{"compound": "monoclinic hafnium dioxide", "system": "Nb-Mg pair (Nb_Hf–Mg_Hf)", "method": "HSE06", "remark": "the host may rearrange around Mg_Hf–Nb_Hf(+1)", "metastable transition level above valence band (+1/0) [eV]": 1.41, "metastable transition level below conduction band (+1/0) [eV]": 4.27}
{"compound": "m-zirconium oxide", "system": "F-C pair (F_O–C_O)", "method": "r²SCAN", "remark": "C_O–F_O(+7) may not be converged", "metastable transition level above valence band (+7/+6) [eV]": 2.13}